Calculated properties

When a (111) film of AuIn2 (about 11 Å thick, with Al for the outermost In) is calculated with GGA-PBEsol, the vacuum work function is 4.35 eV.